r²SCAN predicts that La2Pt3Ga2 in Cmcm, no. 63 has an elastic constant (C11) of 165 GPa, an elastic constant (C12) of 80.9 GPa, an elastic constant (C13) of 94.0 GPa, an elastic constant (C22) of 172 GPa, an elastic constant (C23) of 83.4 GPa and an elastic constant (C33) of 113 GPa.

r²SCAN+rVV10 predicts that SrAs3 in C2/m has an elastic constant (C44) of 12.7 GPa, an elastic constant (C55) of 34.1 GPa, an elastic constant (C66) of 37.4 GPa, an elastic constant (C15) of -0.8 GPa, an elastic constant (C25) of 0.6 GPa and an elastic constant (C35) of 7.8 GPa.

r²SCAN gives Ba3GaAlSi2 in Imm2, no. 44 an elastic constant (C11) of 92.4 GPa, an elastic constant (C12) of 14.7 GPa, an elastic constant (C13) of 18.0 GPa, an elastic constant (C22) of 71.1 GPa, an elastic constant (C23) of 24.3 GPa and an elastic constant (C33) of 62.9 GPa.

r²SCAN predicts that MoRuP2 in P63/mmc, no. 194 has an elastic constant (C11) of 301 GPa, an elastic constant (C12) of 183 GPa, an elastic constant (C13) of 162 GPa, an elastic constant (C33) of 467 GPa and an elastic constant (C44) of 154 GPa.

r²SCAN predicts that Y2PdAu3Al4 in P-4m2, no. 115 has an elastic constant (C11) of 167 GPa, an elastic constant (C12) of 71.9 GPa, an elastic constant (C13) of 97.8 GPa, an elastic constant (C33) of 162 GPa, an elastic constant (C44) of 45.9 GPa and an elastic constant (C66) of 36.8 GPa.

r²SCAN+rVV10 gives Sr3AsP in P21/c, no. 14 an elastic constant (C46) of 2.8 GPa.

r²SCAN+rVV10 predicts that C12H17ClN2OS in P-1, no. 2 has an elastic constant (C44) of 6.7 GPa, an elastic constant (C55) of 3.3 GPa, an elastic constant (C66) of 6.5 GPa, an elastic constant (C14) of -0.5 GPa, an elastic constant (C15) of -1.3 GPa and an elastic constant (C16) of -4.2 GPa.

r²SCAN predicts that CuPtRhS4 in Imma, no. 74 has an elastic constant (C44) of 55.0 GPa, an elastic constant (C55) of 52.8 GPa and an elastic constant (C66) of 48.6 GPa.

r²SCAN gives Mo2Pd3Pt in Pmm2, no. 25 an elastic constant (C44) of 155 GPa, an elastic constant (C55) of 72.7 GPa and an elastic constant (C66) of 148 GPa.

r²SCAN gives CuScAs2O7 in C2, no. 5 an elastic constant (C11) of 162 GPa, an elastic constant (C12) of 70.0 GPa, an elastic constant (C13) of 87.1 GPa, an elastic constant (C22) of 160 GPa, an elastic constant (C23) of 110 GPa and an elastic constant (C33) of 194 GPa.

r²SCAN+U predicts that MnCrGeO6 in P42nm has an elastic constant (C11) of 331 GPa, an elastic constant (C12) of 220 GPa, an elastic constant (C13) of 169 GPa, an elastic constant (C33) of 517 GPa, an elastic constant (C44) of 124 GPa and an elastic constant (C66) of 252 GPa.

r²SCAN+rVV10 predicts that ZnGaAlTe2Se2 in P1, no. 1 has an elastic constant (C44) of 35.8 GPa, an elastic constant (C55) of 35.3 GPa, an elastic constant (C66) of 33.0 GPa, an elastic constant (C14) of 0.1 GPa, an elastic constant (C15) of -1.0 GPa and an elastic constant (C16) of -0.6 GPa.

r²SCAN gives BiVO4 in C2 an elastic constant (C11) of 49.8 GPa, an elastic constant (C12) of 8.3 GPa, an elastic constant (C13) of 21.9 GPa, an elastic constant (C22) of 34.4 GPa, an elastic constant (C23) of 3.9 GPa and an elastic constant (C33) of 66.9 GPa.

r²SCAN+rVV10 gives C18H18Cu3N18Na2O6 in P-1, no. 2 an elastic constant (C45) of 5.7 GPa, an elastic constant (C46) of 1.8 GPa and an elastic constant (C56) of 2.7 GPa.

r²SCAN gives Sr2CuF8 in P-1, no. 2 an elastic constant (C44) of 24.4 GPa, an elastic constant (C55) of 28.6 GPa, an elastic constant (C66) of 21.2 GPa, an elastic constant (C14) of -1.9 GPa, an elastic constant (C15) of -5.5 GPa and an elastic constant (C16) of -9.4 GPa.

r²SCAN+rVV10 predicts that Sr2IrC in Immm has an elastic constant (C44) of 7.7 GPa, an elastic constant (C55) of 5.5 GPa and an elastic constant (C66) of 8.4 GPa.